compound	symmetry	system	theory	volume [Å³ per atom]
Ta₂Mo₂C₃	No. 160	-	PET-MAD-S 1.6 (machine-learned potential)	12
W₂Ta₂Si₇Ge	No. 107	-	r²SCAN+SOC	14
Cd₂MgSeTe₂	No. 5	-	r2SCAN	28
Ba₂ZrNbO₆	No. 225	external pressure of 2 GPa	SevenNet-0 (machine-learned potential)	15